Calculated properties

When a substitutional niobium atom in cubic diamond (carbon) (charge -1, spin 1, about Td symmetry, nucleus: Nb with 12 C at 1.90 to 2.59 Å, part of the defect and with the most spin) is calculated with PBEsol on HSE06 geometries (remark: not checked against measurements), the quadrupole coupling eQVzz/h of ⁹³Nb is 0.00 MHz.